Simulation summary

At the LAK on r2SCAN geometries level, bulk AlAs (F-43m) in which Si substitutes for 6.25% of the As (N_Si = 1.4×10²¹ cm⁻³) (periodic charge-neutral doping, pristine r2SCAN lattice constants, SOC not included) (remark: not checked against measurements) shows a spectral weight of the unfolded band at the Fermi surface of 65 %, a fraction of the band's weight on silicon at the Fermi surface of 16 % and a contribution of the replaced host atom to the band at the Fermi surface before doping of 5.1 %. According to HSE06, tellurium at a substitutional site complexed with tellurium at a substitutional site in silicon-I (lowest-energy configuration for each charge state) has a charge-state +1 relaxation volume, Fermi level pinned to the valence band edge of 24.2 Å³, a trace of the relaxation volume tensor for q = +1, E_F at the CBM of 21.3 Å³, a change in formation energy per unit tensile biaxial strain in the (001) plane for charge state +1 with the Fermi level at the valence band maximum of -186 meV/%, a rate of change of the formation energy with uniaxial-stress tensile strain along [110], q = +1, Fermi energy at the valence band edge, lowest value over orientations of -102 meV/% and a maximum strain derivative of the defect formation energy over orientations, uniaxial tension along [110], charge state +1, Fermi level at the VBM of -72 meV/%. At the rev-vdW-DF2 level, CH3CH2I* → CH2CH2I* + H* on Ir(111) at a MeCp precoverage of 1.9 nm⁻² (supercell area of 1.61 nm²) (remark: not checked against measurements) shows a reaction energy for separately adsorbed reactants and products of -0.01 eV. At the r2SCAN+rVV10 on rev-vdW-DF2 geometries level, an ordered monolayer of the thiol C12H26S (R-SH → RS* + H*, R = dodecyl, H* on a surface anion) on clean RuO2(110) surface (remark: not checked against measurements; r2SCAN+rVV10's magnetism here may be an artefact; a small difference, which magnifies errors; at one density or more, without spin, though the layer may be magnetic) shows a differential reaction energy per molecule from 2.55 to 3.40 molecules/nm² (negative = favorable) of -2.4 eV. At the r2SCAN on HSE06 geometries level, vanadium on the silicon site complexed with chlorine on the carbon site in 4H-silicon carbide (4H polytype, charge +3, spin 1/2, on the quasi-cubic site of C and the quasi-cubic site of Si, about Cs symmetry, nucleus: V with 4 C at 1.88 to 2.22 Å, 1 Cl at 2.47 Å and 3 Si at 2.57 to 2.62 Å, part of the defect and with the most spin) (remark: transition-metal guests' couplings missed their lab check; the orbital term is left out, and may be large) shows an A_iso(⁵¹V) of -61.1 MHz and an A_dip(⁵¹V) (A_∥ = A_iso + 2A_dip) of -78.2 MHz. According to PBEsol on r2SCAN geometries, interstitial nickel (Ni_i) diffusion in orthorhombic ZrSi2 (zirconium disilicide) (space group #63) (with b the longest axis and c the shortest) (remark: not checked against measurements) has a migration barrier within the (010) plane of 3.07 eV, an upper bound on the migration barrier for three-dimensional diffusion of 4.54 eV and a formation energy of the highest transition state for Ni migration, referenced to bulk Ni of 2.00 eV. At the r2SCAN level, an O atom (bonded to 2 In and 2 Zn; 3.61 Å from the defect) at an O vacancy (charge 0; the missing O was bonded to 3 In; nearest metals In at 1.7 Å, In at 2.3 Å, In at 2.5 Å, In at 3.0 Å and In at 3.2 Å) in amorphous indium zinc oxide with an atomic In:Zn ratio of 2:1 (remark: such values missed their lab check; a learned potential made the glass; the structure isn't a minimum in HSE06; the sign means little, as η is near 1) shows a ¹⁷O quadrupolar coupling constant C_Q of 1.65 MHz and an EFG asymmetry parameter η of 0.96. According to HSE06, indium on the aluminum site in alpha-alumina (space group #167) (spin magnetic moments of 1 and 0 μB in charge states +1 and 0, respectively) (remark: such values missed their lab check) has an effective phonon energy ħΩ in charge state +1, along the +1/0 configuration coordinate of 49 meV, a Franck–Condon relaxation energy in charge state 0 after a vertical transition from charge state +1 of 1.39 eV, a HR factor, q = 0, starting at the q = +1 geometry of 20, an effective phonon energy ħΩ in charge state 0, along the +1/0 configuration coordinate of 63 meV and a photoluminescence linewidth at 0 K for recombination of a conduction-band electron with the defect in charge state +1 of 0.81 eV. At the PBEsol ΔSCF on r2SCAN+rVV10 geometries level, an O atom (bonded to O, and to 2 Cu of the surface; one of 2 alike) of intact adsorbed O2 on adsorbate-free Cu(100) (coverage 0.99 × 10¹⁴ cm⁻²) (remark: not checked against measurements) shows an E_B(O 1s) + Φ(adsorbate-free surface) − E_B(O 1s of O bonded to 2 H in gas-phase H2O) of -4.54 eV. At the binary-encounter-Bethe (BEB) theory on G0W0 levels//ωB97X-D3(BJ) level, gaseous Se(NH2)(NEtMe) (name: amido(ethylmethylamido)selenium) (remark: this method missed its lab check) shows a total electron ionization (EI) cross-section maximum of 19.0 Å². At the r2SCAN+rVV10 level, substitutional Fe on the Hf site in freestanding 1T-HfSe2 monolayer (remark: depends on the cell's size; a lower bound, as the guest's own compounds aren't counted; not checked against measurements) shows a defect formation energy in the neutral charge state, Hf-rich limit, bulk bcc Fe as the Fe reservoir of 4.57 eV and a defect formation energy in the neutral charge state, Se-rich limit, bulk bcc Fe as the Fe reservoir of 0.16 eV. According to r2SCAN+rVV10 on rescaled PBEsol geometries, the Al solute atom at the (111) surface of cubic Co (cobalt) (space group #225) (fcc-site adsorption of atomic Al on the terrace, line density 1 per 7.3 Å of step, non-reconstructed (332) vicinal face with close-packed B steps (triangular risers), 11.3 Å terrace width) has an atomic magnetic moment of aluminum of 0.0 μB.